Simulation summary

Rh2CuNiAl2 (Cmmm) / DFT-r2SCAN / volume 15.4 Å³/atom
intermetallic Y$_{2}$Ni$_{6}$AlTl$_{3}$ (C2/m), +2% biaxial strain in the (100) plane / DFT-r2SCAN / volume 17.3 Å³/atom